DFT results

Q: What does r²SCAN+rVV10 give for Pb3AsClBr2 (P4/mmm) (remark: doubtful: it includes the strain energy of another functional's geometry)?
A: The formation enthalpy is -0.8 eV atom⁻¹.

Task: estimate the WC result for monoclinic PbRb₂Cl₄ (C2/m, No. 12).
Answer: formation enthalpy -1.8 eV atom⁻¹

Task: estimate the SevenNet-l3i5 (machine-learned potential) result for cubic Ru₃LiC (Pm3̄m, No. 221).
Answer: formation enthalpy 0.2 eV atom⁻¹

Task: estimate the DFT (LDA) result for Hg2Ge2SeO (P21/m) (remark: doubtful: it includes the strain energy of another functional's geometry).
Answer: formation enthalpy -0.3 eV atom⁻¹

Task: estimate the DFT (r2SCAN) result for tetragonal Ag₂Mn₃ (I4/mmm, No. 139).
Answer: formation enthalpy 0.1 eV atom⁻¹

Task: estimate the DFT (LDA) result for rhombohedral Zn₄Hg₃Te₇ (R3m, No. 160) (ordered R3m structure with 14% unlike-atom pairs) (remark: doubtful: it includes the strain energy of another functional's geometry).
Answer: formation enthalpy -0.2 eV atom⁻¹

Q: What does MACE-MPA-0 (machine-learned potential) give for trigonal In₂Ti₆O (P3̄m1, No. 164) (C2/m symmetry prior to optimization)?
A: The formation enthalpy is -0.8 eV atom⁻¹.

Task: estimate the N12 result for orthorhombic barium cuprate (BaCuO₂) (Cmmm, No. 65).
Answer: formation enthalpy -1.5 eV atom⁻¹

Task: estimate the DFT-PBEsol result for Cd2SiO4 (I4/mmm).
Answer: formation enthalpy -1.7 eV atom⁻¹

Q: What does DFT-PBEsol give for hexagonal Ga₂AsTe (P6₃/mmc, No. 194)?
A: The formation enthalpy is -0.1 eV atom⁻¹.

Task: estimate the DFT (r2SCAN) result for tetragonal LiPdV₂ (P4/mmm, No. 123).
Answer: formation enthalpy 0.1 eV atom⁻¹

Q: What does DFT (r2SCAN) give for trigonal Rh₃Mn₂Ge (P3̄m1, No. 164)?
A: The formation enthalpy is -0.6 eV atom⁻¹.

Q: What does DFT-PBEsol give for tetragonal Sn₂Au₂Ce (I4/mmm, No. 139)?
A: The formation enthalpy is -0.4 eV atom⁻¹.

Q: What does DFT (LDA) give for monoclinic GaMn₁₆Ge (C2/m, No. 12) (remark: doubtful: it includes the strain energy of another functional's geometry)?
A: The formation enthalpy is 0.0 eV atom⁻¹.

Task: estimate the SOGGA11 result for Pb8S5Se3 (Cm) (Cm order with 42% unlike pairs) (remark: doubtful: it includes the strain energy of another functional's geometry).
Answer: formation enthalpy -0.5 eV atom⁻¹

Q: What does DFT-PBEsol give for tetragonal GaCu₂AuS₄ (I4̄2m, No. 121)?
A: The formation enthalpy is -0.3 eV atom⁻¹.

Task: estimate the PBEsol+D3(BJ) result for NaCdCO3F (P-6m2).
Answer: formation enthalpy -1.8 eV atom⁻¹

Q: What does DFT (r2SCAN) give for orthorhombic Ir₁₀VTa (Imm2, No. 44)?
A: The formation enthalpy is -0.3 eV atom⁻¹.

Task: estimate the MACE-MPA-0 (machine-learned potential) result for monoclinic InSb₃S₃Te₃ (Pm, No. 6) (remark: doubtful: it includes the strain energy of another functional's geometry).
Answer: formation enthalpy -0.2 eV atom⁻¹

Task: estimate the hybrid DFT (HSE06) result for tetragonal Ir₃MoTi₄ (I4/mmm, No. 139).
Answer: formation enthalpy -0.9 eV atom⁻¹

Task: estimate the DFT-PBEsol result for tetragonal MoFeCa₂O₆ (P4/mmm, No. 123) (remark: doubtful).
Answer: formation enthalpy -2.2 eV atom⁻¹

Q: What does DFT-PBEsol give for monoclinic Hf₅BiN₄ (C2/m, No. 12)?
A: The formation enthalpy is -1.3 eV atom⁻¹.

Q: What does r²SCAN+D3(BJ) give for C24H14N2O2S2 (P21/c)?
A: The formation enthalpy is -0.1 eV atom⁻¹.

Task: estimate the MS-B86bl result for hexagonal GaIrTi (P6₃/mmc, No. 194).
Answer: formation enthalpy -0.7 eV atom⁻¹